Computed values

Q: What does DFT-r2SCAN give for CuAg2ZnGa (space group Imm2)?
A: The imaginary part of the interband dielectric function at 3 eV is 11 and the imaginary part of the interband dielectric function at 5 eV is 3.9.

Q: What does DFT-r2SCAN give for Zr4CoAg (space group P4/mcc)?
A: The imaginary part of the interband dielectric function at 3 eV is 14 and the imaginary part of the interband dielectric function at 5 eV is 8.2.

Q: What does DFT-r2SCAN give for Hf5Al3N (space group P63/mcm)?
A: The imaginary part of the interband dielectric function at 3 eV is 12 and the imaginary part of the interband dielectric function at 5 eV is 7.9.

Task: estimate the DFT-r2SCAN result for ZrV4W (space group F-43m).
Answer: imaginary part of the interband dielectric function at 3 eV 17 and imaginary part of the interband dielectric function at 5 eV 14

Q: What does DFT-r2SCAN give for PtAg4Au3 (space group C2/m)?
A: The imaginary part of the interband dielectric function at 0.5 eV is 45, the imaginary part of the interband dielectric function at 0.75 eV is 29, the imaginary part of the interband dielectric function at 1 eV is 14, the imaginary part of the interband dielectric function at 1.25 eV is 12, the imaginary part of the interband dielectric function at 1.5 eV is 10 and the imaginary part of the interband dielectric function at 2 eV is 8.9.

Q: What does DFT-r2SCAN give for BaPd2Zn (space group R-3m)?
A: The imaginary part of the interband dielectric function at 0.5 eV is 38, the imaginary part of the interband dielectric function at 0.75 eV is 34, the imaginary part of the interband dielectric function at 1 eV is 18, the imaginary part of the interband dielectric function at 1.25 eV is 11, the imaginary part of the interband dielectric function at 1.5 eV is 8.7 and the imaginary part of the interband dielectric function at 2 eV is 8.5.

Task: estimate the DFT-r2SCAN result for Mg3Pd12Al (space group P4/mmm).
Answer: imaginary part of the interband dielectric function at 0.5 eV 98, imaginary part of the interband dielectric function at 0.75 eV 52, imaginary part of the interband dielectric function at 1 eV 27, imaginary part of the interband dielectric function at 1.25 eV 18, imaginary part of the interband dielectric function at 1.5 eV 18 and imaginary part of the interband dielectric function at 2 eV 19

Task: estimate the DFT-r2SCAN result for YMgInAl (space group Pmmm).
Answer: imaginary part of the interband dielectric function at 3 eV 11 and imaginary part of the interband dielectric function at 5 eV 8.0

Q: What does r²SCAN+rVV10 give for Y5BiSb4 (space group Immm)?
A: The imaginary part of the interband dielectric function at 0.5 eV is 2.8, the imaginary part of the interband dielectric function at 0.75 eV is 0.60, the imaginary part of the interband dielectric function at 1 eV is 8.1, the imaginary part of the interband dielectric function at 1.25 eV is 15, the imaginary part of the interband dielectric function at 1.5 eV is 14 and the imaginary part of the interband dielectric function at 2 eV is 12.

Q: What does DFT-r2SCAN give for LaMg8Ag4 (space group I4/mmm)?
A: The imaginary part of the interband dielectric function at 3 eV is 8.5 and the imaginary part of the interband dielectric function at 5 eV is 2.8.

Task: estimate the DFT-r2SCAN result for Zr3InB (space group Pm-3m).
Answer: imaginary part of the interband dielectric function at 0.5 eV 0.06, imaginary part of the interband dielectric function at 0.75 eV 0.94, imaginary part of the interband dielectric function at 1 eV 4.9, imaginary part of the interband dielectric function at 1.25 eV 11, imaginary part of the interband dielectric function at 1.5 eV 16 and imaginary part of the interband dielectric function at 2 eV 18

Q: What does DFT-r2SCAN give for Y4ZrP5 (space group I4/mmm)?
A: The imaginary part of the interband dielectric function at 3 eV is 9.7 and the imaginary part of the interband dielectric function at 5 eV is 8.2.

Task: estimate the DFT-r2SCAN result for Y3Si2 (space group P4/mbm).
Answer: imaginary part of the interband dielectric function at 0.5 eV 25, imaginary part of the interband dielectric function at 0.75 eV 23, imaginary part of the interband dielectric function at 1 eV 25, imaginary part of the interband dielectric function at 1.25 eV 21, imaginary part of the interband dielectric function at 1.5 eV 17 and imaginary part of the interband dielectric function at 2 eV 16

Q: What does DFT-r2SCAN give for NbNi2B2 (space group Cmc21)?
A: The imaginary part of the interband dielectric function at 0.5 eV is 59, the imaginary part of the interband dielectric function at 0.75 eV is 56, the imaginary part of the interband dielectric function at 1 eV is 44, the imaginary part of the interband dielectric function at 1.25 eV is 37, the imaginary part of the interband dielectric function at 1.5 eV is 32 and the imaginary part of the interband dielectric function at 2 eV is 22.

Q: What does DFT-r2SCAN give for LaAuSi (space group Immm)?
A: The imaginary part of the interband dielectric function at 3 eV is 9.0 and the imaginary part of the interband dielectric function at 5 eV is 9.2.

Task: estimate the DFT-r2SCAN result for Y2GaSi2 (space group Immm).
Answer: imaginary part of the interband dielectric function at 0.5 eV 32, imaginary part of the interband dielectric function at 0.75 eV 28, imaginary part of the interband dielectric function at 1 eV 22, imaginary part of the interband dielectric function at 1.25 eV 19, imaginary part of the interband dielectric function at 1.5 eV 22 and imaginary part of the interband dielectric function at 2 eV 21

Task: estimate the DFT-r2SCAN result for YNi3Cu9 (space group C2/m).
Answer: imaginary part of the interband dielectric function at 3 eV 12 and imaginary part of the interband dielectric function at 5 eV 5.6

Task: estimate the r²SCAN+rVV10 result for La3SbP2 (space group Immm).
Answer: imaginary part of the interband dielectric function at 3 eV 9.5 and imaginary part of the interband dielectric function at 5 eV 7.2

Task: estimate the r²SCAN+rVV10 result for Ba2SrYS4 (space group P2/m).
Answer: imaginary part of the interband dielectric function at 3 eV 0.08 and imaginary part of the interband dielectric function at 5 eV 3.8

Task: estimate the DFT-r2SCAN result for Ti3V3N (space group Fd-3m).
Answer: imaginary part of the interband dielectric function at 3 eV 16 and imaginary part of the interband dielectric function at 5 eV 7.7

Q: What does DFT-r2SCAN give for Ca3Au4Ga7 (space group C2/m)?
A: The imaginary part of the interband dielectric function at 0.5 eV is 87, the imaginary part of the interband dielectric function at 0.75 eV is 76, the imaginary part of the interband dielectric function at 1 eV is 60, the imaginary part of the interband dielectric function at 1.25 eV is 43, the imaginary part of the interband dielectric function at 1.5 eV is 37 and the imaginary part of the interband dielectric function at 2 eV is 22.

Task: estimate the DFT-r2SCAN result for CuAu6In (space group Amm2).
Answer: imaginary part of the interband dielectric function at 3 eV 8.3 and imaginary part of the interband dielectric function at 5 eV 4.7

Q: What does DFT-r2SCAN give for CoPdPt (space group Cmcm)?
A: The imaginary part of the interband dielectric function at 3 eV is 14 and the imaginary part of the interband dielectric function at 5 eV is 5.1.

Q: What does DFT-r2SCAN give for V2Ni3Ga (space group Cmmm)?
A: The imaginary part of the interband dielectric function at 3 eV is 21 and the imaginary part of the interband dielectric function at 5 eV is 7.5.